porous carbon-doped oxide (SiCOH) with a methyl-to-silicon ratio of 2:3 (Si$_{27}$C$_{18}$O$_{45}$H$_{54}$ supercell), reaction Si-O + H2O → Si-OH + H-O of one molecule with one Si-O bond, one typical bond, r = 1.63 Å, θ(Si–O–Si) = 134°, nearest neighbors of attacked Si: 3 O and 1 C, of leaving O: 2 Si by r2SCAN on r2SCAN+rVV10 geometries (remark: not checked against measurements; the glass is a bond-switching model) -> energy of the pre-reaction complex relative to the gas-phase molecule and the bare glass -0.28 eV
Si$_{36}$N$_{22}$C$_{28}$H$_{54}$ model of a-SiCN:H at 39 at% H, reaction Si-CH3 + NH3 → Si-NH2 + CH4 of one molecule with one Si-CH3 bond, at a typical Si–C linkage of 1.87 Å, target Si bonded to 2 N and 2 C, leaving C to 3 H and 1 Si, with Si–C–X angles of 107°, 111° and 115° by r2SCAN+rVV10 (remark: not checked against measurements; the glass is a bond-switching model; other bonds change too) -> energy of the pre-reaction complex relative to the gas-phase molecule and the bare glass 0.88 eV
SiO$_{2}$ (amorphous, densified), reaction Si-O + HF → Si-F + H-O of one molecule with one Si-O bond, attack on Si bonded to 4 O, cleaving one typical 1.62 Å bond to O that bridges 2 Si at 139° by r2SCAN+rVV10 (remark: not checked against measurements; the glass is a bond-switching model) -> energy of the pre-reaction complex relative to the gas-phase molecule and the bare glass -0.08 eV
Si$_{40}$C$_{44}$H$_{60}$ model of a-SiC:H at 42 at% H, reaction Si-C + H2 → Si-H + H-C of one molecule with one Si-C bond, at one 1.97 Å bond picked for a low transition state, with the attacked Si bonded to 3 C and 1 Si, and the leaving C to 2 H and 2 Si at angles of 103°, 110° and 130° to the bond by rev-vdW-DF2 on r2SCAN+rVV10 geometries (remark: not checked against measurements; the glass is a bond-switching model) -> energy of the pre-reaction complex relative to the gas-phase molecule and the bare glass 0.79 eV
amorphous SiBCN containing 8 atomic percent hydrogen (modeled as Si$_{28}$B$_{24}$N$_{54}$C$_{8}$H$_{10}$), reaction Si-C + NH3 → Si-NH2 + H-C of one molecule with one Si-C bond, at a typical Si–C linkage of 1.88 Å, target Si bonded to 3 N and 1 C, leaving C to 1 B and 3 Si, with Si–C–X angles of 77°, 99° and 115° by PBE0-D3(BJ) on r2SCAN+rVV10 geometries (remark: not checked against measurements; the glass is a bond-switching model; other bonds change too; this glass's gap and easiest reactions may be those of defects; counted from a lower form of the glass) -> energy of the pre-reaction complex relative to the gas-phase molecule and the bare glass -0.92 eV